First-principles data

Crystal, System, Theory, Result
post-reaction complex of the ligand exchange AlH(CH₃)₂ + SiH₂Cl₂ → AlH(CH₃)Cl + SiH₂ClCH₃ in the gas phase, total electron spin 0, ωB97X-D3(BJ), Al–C distance (bond broken in the reaction) 3.76 Å; Al-C MBO (bond broken on reaction) 0.00; Si–Cl distance (bond broken in the reaction) 3.53 Å; Si-Cl MBO (bond broken on reaction) 0.04; r(Al–Cl) for the bond made in the reaction 2.14 Å; Al-Cl Mayer bond order (bond formed by the reaction) 1.03
intermediate of the gas-phase ligand exchange Ru(EtCp)(dmpd) + Al(CH3)3 → Ru(EtCp)(CH3) + Al(dmpd)(CH3)2, "singlet, with both the old and the new bonds; dmpd: 2,4-dimethylpentadienyl", ωB97X-D3(BJ), r(Al–C) for the bond made in the reaction 2.31 Å; Al-C Mayer bond order (bond formed by the reaction) 0.37